Calculated properties

With r2SCAN+rVV10, we obtain for C3H10Mn2N2Se2 (space group Cmc21) a ratio of bulk to shear moduli (K/G) of 2.95, a longitudinal sound velocity vL of 3.80 km s⁻¹, a transverse acoustic velocity of 1.83 km s⁻¹, an average speed of sound of 2.06 km s⁻¹, a characteristic Debye temperature Θ of 272 K and a minimum lattice thermal conductivity of 0.82 W/m-K.

With r2SCAN+rVV10, we obtain for CsH2TeCl8 (space group P-1) a 1s-projected local density of states at the Fermi level per eV per hydrogen atom of 0.002, a 5s-projected local density of states at the Fermi level per eV per tellurium atom of 1.74, a 5p-projected local density of states at the Fermi level per eV per tellurium atom of 0.005 and a 3p-projected local density of states at the Fermi level per eV per chlorine atom of 0.82.